Ge3Si in Cm, no. 8, -1.5% biaxial strain in the (001) plane
functional: PBE+rVV10L
computed energy gap: 0.31 eV

ScCu2GaO4 in P312
functional: DFT-PBEsol
atomic volume: 11.7 A^3/atom

L12 Pt3Fe
functional: DFT-PBE
remark: not the ground state
incompressibility: 226 GPa

Ga2NP in Pm, no. 6, -1% biaxial strain in the (100) plane
functional: DFT-PBEsol
maximum first-shell bond length around nitrogen: 2.186 Å
perpendicular strain ε_⊥ along the (100) normal: 0.835 %